DFT results

gaseous WF5(NEt2)⁺, doublet, cation of: (diethylamido)pentafluorotungsten; ωB97X-D3(BJ) (remark: the ion is at best metastable); θ_max(F–W–N): 180 deg
atomic F adsorbed on Ru/Si-terminated CsCl-type RuSi(110); r2SCAN+rVV10//rev-vdW-DF2 (remark: the same calculation in rev-vdW-DF2 missed its lab check); binding energy to the surface (negative if bound): -4.51 eV; reaction energy of formation from gaseous HF and gaseous H2: -0.84 eV
transition state of the gas-phase ligand exchange Co(acac)2 + BH3 → CoH(acac) + BH2OC(CH3)(CHC(CH3)(O)), quartet path, step 1 of 2; acac: acetylacetonate; ωB97X-D3(BJ); B–O distance (bond formed in the reaction): 1.57 Å; boron-oxygen bond order from Mayer analysis for the bond that the reaction forms: 0.52
amorphous SiO2 with 4.1 Si-CH3 per nm², surface Si atom (bonded to 3 O, and to O of the adsorbate; 2.0 Å below the adsorbate-free surface's top heavy atom) beside reacted 2,2,6,6-tetramethyl-3,5-heptanedione (enol) (turned into C12H23O2 (with CH3 from the slab, on Si)), coverage 0.34 per nm²; r2SCAN on r2SCAN+rVV10 geometries (remark: one small patch, and a learned potential made the glass; other products may be lower); atoms-in-molecules (AIM) charge on Si in the ground state: 3.23 e; net Bader charge of the core-ionized silicon atom, core-hole charge included: 3.49 e
Si(100)-(2×1) with the dangling bond of each dimer atom saturated by H, gain peak (mostly the rock of CH3 bonded to N; the higher in wavenumber of 2 such) in the infrared difference spectrum (after less before, reacting groups only, field normal to the surface, 20 cm-1 line width) of the step Si-H* + HfCp(NMe2)3 → Si-Hf(C5H5)(NMe2)2* + HNMe2, cell area 1.2 nm²; r2SCAN+rVV10 (remark: the product may have lower forms); harmonic frequency ω: 1278 cm-1
reaction MoCpN* → Mo(Cp)* + N* on Mo/N-terminated β-Mo2N(001); RPBE//rev-vdW-DF2; activation barrier relative to the adsorbed reactant: 0.48 eV
loss of one H atom from adsorbed H2O to the Rh(111) surface, leaving OH* and H*, at an oxygen precoverage of 11.9 atoms per nm², surface cell area 1.01 nm²; r2SCAN+rVV10//rev-vdW-DF2 (remark: the same calculation in rev-vdW-DF2 missed its lab check on clean surfaces' barriers; the slab's lower magnetic state isn't used); activation barrier relative to the adsorbed reactant: 1.58 eV; reverse reaction barrier with respect to separately adsorbed products: 0.27 eV; ETS relative to the gas-phase reactant: 0.70 eV; ΔΔE_TS (covered − clean, each vs. gas phase): 0.37 eV
amorphous Al2O3 film between (110)-oriented tungsten electrodes, O atom (bonded to 1 Al at 1.82 Å and 3 W at 2.19 to 2.28 Å; 1.5 Å outside the electrode's outer plane) in a stack; r2SCAN (remark: one small model of the interface; the stack has a lower, rebuilt form); oxygen net charge from Bader partitioning of the ground-state density: -1.45 e
a-InGaZnO4 at a low density of 5.53 g/cm³, Ga atom (bonded to 4 O at 1.83 to 1.90 Å) (the higher in coupling of 2 such), pristine structure from quench run 5; r2SCAN (remark: such values missed their lab check; a learned potential made the glass; the sign means little, as η is near 1); ⁷¹Ga QCC (C_Q): -10.1 MHz; quadrupole asymmetry parameter η: 0.90
gaseous AsCl2(OEt), name: dichloro(ethoxy)arsine; binary-encounter-Bethe (BEB) theory on Hartree-Fock orbitals with an ωB97M-V threshold (remark: not checked against measurements); peak electron-impact total ionization cross section (TICS): 15.7 Å²; electron impact energy at maximum σ_ion: 76 eV
a free-standing (100) film of 8 cation layers cut from tetragonal (P42/nmc) ZrO2, indexed on a 3.6 × 3.6 × 5.2 Å cell, with 1 × (3 O replaced by 2 N) on each face per 37 Å² cell; HSE06 on r2SCAN+rVV10 geometries (remark: not checked against measurements); energy of the uncleaved crystal above the bulk monoclinic phase (space group P21/c): 95.3 meV per cation
bare W(110), surface W atom (bonded to 10 W, and to S of the adsorbate; 0.1 Å above the adsorbate-free surface's top heavy atom; one of 2 alike) beside intact adsorbed HexSH, coverage 0.88 per nm²; RPBE ΔSCF on r2SCAN+rVV10 geometries (remark: its lab check passed, but had no case like this; at best metastable, as a reacted form is lower); W 4f7/2 binding energy (referenced to the Fermi level, calibrated to one measured line): 31.20 eV; W 4f7/2 relative binding energy (substrate line set to zero): -0.19 eV
[GaCl(H2O)5]²⁺ complex in water, octahedral coordination, spin singlet; B3LYP-D4/C-PCM with no outer waters; harmonic wavenumber of the highest-frequency mode: 3793 cm-1
the gas-phase reaction AlBr3(NHMe2) → AlBr3 + HNMe2; ωB97M(2)//PBE0-D3(BJ) (remark: this method missed its lab check); bond dissociation energy at 298 K (as an enthalpy): 179.0 kJ mol⁻¹
half-Heusler MgAuSn (space group F-43m); r2SCAN + spin-orbit coupling (remark: not checked against measurements); electron-phonon mass enhancement parameter λ: 0.321; transport e-ph coupling strength λtr: 0.302; ω_log: 12.3 meV
a-InGaZnO (In:Ga:Zn = 1:3:2), O atom (bonded to 2 Ga and 1 Zn; 3.08 Å from the defect) at interstitial H (charge +1; as a hydroxyl; nearest metals Zn at 2.4 Å, In at 2.4 Å, Zn at 2.5 Å, Zn at 2.7 Å and Zn at 2.7 Å); r2SCAN (remark: such values missed their lab check; a learned potential made the glass); NQCC C_Q for ¹⁷O: 4.73 MHz; quadrupole asymmetry parameter η: 0.14